When Mg5CrSi6O18 (P-1) (middle pair) is calculated with DFT (r2SCAN) (remark: doubtful: the cells may differ in a second way, such as a distortion that only some of them made, so their differences needn't come from the stated change), the pair interaction energy (negative = attractive) is -0.050 eV. We ran r2SCAN+SOC on the (101) surface of Pt2Ag3 (I4/mmm) (11.0 Å film) and found that its vacuum work function is 4.7 eV. We ran optB88-vdW on the (100) surface of SiSn (C2) (8.5 Å film, hydrogen-capped) and found that its IP is 5.1 eV. When the point defect Sr_La in La₂Zn₄Ga₃Sn (C222, no. 21) (1 out of 6) is calculated with SOGGA, the DOS near EF (about ±0.4 eV) is 0.301 states/eV per atom. When AgCd₂TlS₄ (I4̄2m, no. 121) is calculated with DFT (PBEsol), the volume is 25 A^3/atom. We ran DFT (PBEsol) on LiAg3Lu4Te8 (P-3m1) and found that its calculated energy band gap is 0.4 eV. We ran AK13 on the point defect Pb_In (site 1 of 3) in In₇Te₁₀ (R32, no. 155) (1 out of 14) and found that its net spin magnetic moment per cell is 1 μ_B and its maximum spin magnetic moment on a single atom is 0.139 μ_B. We ran DFT (PBEsol) on the neutral point defect Al_Sc in ScCoAl₅ (P4/mmm, no. 123) (28-atom simulation cell) and found that its DOS near EF (about ±0.4 eV) is 0.396 states/eV per atom. We ran DFT (PBEsol) on Hf₄InAlN₂ (Amm2, no. 38) and found that its volume is 16 A^3/atom. We ran mBEEF on ZrPt₇Ge₂ (I4/mmm, no. 139) (remark: doubtful: it includes the strain energy of another functional's geometry) and found that its E_form is -0.8 eV per atom. We ran r2SCAN+rVV10 on the (101̄0) surface of Ni₅Si (P6̄2m, no. 189) (t_film = 7.3 Å) and found that its vacuum work function is 4.6 eV. We ran DFT (PBEsol) on the (010) surface of NiCu2Al2 (Cm) (7.1 Å film) and found that its vacuum work function is 4.5 eV. When the neutral point defect Siᵢ in Ge₉Si₅ (Cm, no. 8) (Si-rich limit, 42-atom supercell) is calculated with PET-OMat-S (machine-learned potential), the energy of formation is 3.2 eV. We ran DFT (r2SCAN) on VPd₁₁ (Cmmm, no. 65) and found that its lattice parameter a is 3.860 Å, its cell length b is 11.69 Å, its cell parameter along the c axis is 7.810 Å, its D_calc is 11.51 g/cc, its mean NN distance is 2.697 Å and its shortest interatomic contact is 2.662 Å. When a (100) film of Ca2Ir2In (about 10 Å thick (on the ordered crystal's own axes), with Y for the outermost Ca) is calculated with hybrid DFT (HSE06), the calculated energy band gap is 0.0 eV. When the (100) surface of CdZn2SeTe2 (I-4m2) (8.6 Å film) is calculated with PBEsol+D3, the electron affinity (EA) is 3.8 eV.